Computed values

Q: What does r2SCAN+D3(BJ) give for rocksalt ZnS ((001) in-plane biaxial strain of -2.4%)?
A: The density of states N(E) averaged over approximately E_F ± 0.2 eV is 0.085 states/eV per atom, the elastic strain energy is 11.56 meV/atom and the avg. in-plane stress (+ = tension) is -4.864 GPa.

Task: estimate the DFT-PBEsol result for YNiIn [No. 12].
Answer: density of states N(E) averaged over approximately E_F ± 0.2 eV 0.645 states/eV per atom, arithmetic mean of the Voigt and Reuss shear moduli 37.26 GPa, polycrystalline Young's modulus (Hill) 97.44 GPa, ν (Hill average) 0.307, longitudinal wave velocity of the polycrystalline aggregate 4.307 km/s and isotropic aggregate V_S 2.271 km/s

Q: What does r2SCAN+rVV10 give for CuP2WSe6 [C2] (remark: doubtful: a missing or small moment may come from starting with too little spin, or none)?
A: The density of states N(E) averaged over approximately E_F ± 0.2 eV is 0.514 states/eV per atom.

Q: What does DFT (LDA) give for Fe2Pd3Ni3 [No. 47] ((001)-plane biaxial strain: -3%, cell clamped out of plane)?
A: The density of states N(E) averaged over approximately E_F ± 0.2 eV is 0.879 states/eV per atom, the spin polarization around the Fermi energy is -62.62 %, the largest atomic spin magnetic moment is 2.914 Bohr magnetons, the MAE (positive for easy axis) is 0.046 meV/atom, the magnetocrystalline anisotropy energy density (positive for an easy axis) is 0.656 MJ/m³ and the m_L (most magnetic element) is 0.061 Bohr magnetons.

Task: estimate the WC result for La3B2C2N2 [C2/m] (-1% biaxial strain in the (100) plane).
Answer: density of states N(E) averaged over approximately E_F ± 0.2 eV 0.221 states/eV per atom

Task: estimate the DFT-PBEsol result for InS2 [No. 164].
Answer: density of states N(E) averaged over approximately E_F ± 0.2 eV 0.643 states/eV per atom and avg. Fermi velocity v_F 5.618 10⁵ m/s

Q: What does DFT-HSE06 give for YRh3B2 [No. 191]?
A: The density of states N(E) averaged over approximately E_F ± 0.2 eV is 0.232 states/eV per atom.

Q: What does SOGGA11 give for TaMoCo3Cu [No. 160]?
A: The density of states N(E) averaged over approximately E_F ± 0.2 eV is 1.724 states/eV per atom, the spin polarization around the Fermi energy is -18.01 % and the largest atomic spin magnetic moment is 0.535 Bohr magnetons.